With r2SCAN on HSE06 geometries, we obtain for S on N's site next to Zr on Al's site in wurtzite AlN (space group P63mc) (charge 0, spin 1, about C3v symmetry, nucleus: Al with 3 N at 1.85 to 1.87 Å and 1 S at 2.19 Å, 3.77 Å from the atom with the most spin, mean of 3 alike) (remark: the isotropic part lacks core polarization) an isotropic ²⁷Al hyperfine coupling a of 19.5 MHz and an axial ²⁷Al hyperfine coupling b (A∥ = a + 2b) of 1.55 MHz. Calculations on Ca on Al's site next to Hf on Al's site in alpha-Al2O3 (space group R-3c) (charge +2, spin 1, about C1 symmetry, nucleus: Al with 6 O at 1.79 to 2.16 Å, 5.86 Å from the atom with the most spin) with r2SCAN on HSE06 geometries (remark: the isotropic part lacks core polarization) yield an isotropic ²⁷Al hyperfine coupling a of -9.20 MHz and an axial ²⁷Al hyperfine coupling b (A∥ = a + 2b) of 0.16 MHz. With DD-PBE0 on HSE06 geometries, we obtain for Al on Si's site next to B on Si's site in HfSiO4 (space group I41/amd) (charge -1, spin 1/2, about Cs symmetry, nucleus: Al with 4 O at 1.72 to 1.73 Å, part of the defect, 3.2 Å from the atom with the most spin) (remark: the isotropic part lacks core polarization) an isotropic ²⁷Al hyperfine coupling a of -1.25 MHz and an axial ²⁷Al hyperfine coupling b (A∥ = a + 2b) of 0.49 MHz. Calculations on the La-Al pair (La_Hf–Al_Hf) in ordered Hf₀.₅Zr₀.₅O₂ (space group Pc) (polar orthorhombic phase, Hf and Zr in alternate (001) planes, charge -1, spin 1/2, about C1 symmetry, nucleus: Al with 6 O at 1.88 to 2.02 Å, part of the defect, 1.88 Å from the atom with the most spin) with r2SCAN on HSE06 geometries (remark: this charge is never the stable one; the isotropic part lacks core polarization) yield an isotropic ²⁷Al hyperfine coupling a of -27.1 MHz and an axial ²⁷Al hyperfine coupling b (A∥ = a + 2b) of 0.77 MHz. With DD-PBE0 on HSE06 geometries, we obtain for the Li-Al pair (Li_Ga–Al_Ga) in monoclinic gallium(III) oxide (charge 0, spin 1, on the Ga site with 4 O at a mean 1.84 Å and the Ga site with 6 O at a mean 2.00 Å, about C1 symmetry, nucleus: Al with 6 O at 1.88 to 1.99 Å, part of the defect, 3.65 Å from the atom with the most spin) (remark: the isotropic part lacks core polarization) an isotropic ²⁷Al hyperfine coupling a of -9.73 MHz and an axial ²⁷Al hyperfine coupling b (A∥ = a + 2b) of 0.56 MHz. With r2SCAN on HSE06 geometries, we obtain for the Si-Al pair (Si_Ge–Al_Ge) in alpha-quartz germania (space group P3₁21) (charge 0, spin 1/2, about C1 symmetry, nucleus: Al with 4 O at 1.70 to 1.87 Å, part of the defect, 1.87 Å from the atom with the most spin) (remark: HSE06, which gave the structure, may spread the hole too far; the isotropic part lacks core polarization) an isotropic ²⁷Al hyperfine coupling a of -26.2 MHz and an axial ²⁷Al hyperfine coupling b (A∥ = a + 2b) of 0.52 MHz. With DFT-HSE06, we obtain for Al on La's site next to F on O's site in hexagonal La2O3 (space group P-3m1) (charge 0, spin 1/2, on the O site with 6 La at a mean 2.73 Å, about C1 symmetry, nucleus: Al with 4 O at 1.79 to 1.81 Å, part of the defect, 3.95 Å from the atom with the most spin) (remark: the cell is far too small for this state; the isotropic part lacks core polarization) an isotropic ²⁷Al hyperfine coupling a of 15.3 MHz and an axial ²⁷Al hyperfine coupling b (A∥ = a + 2b) of 0.36 MHz.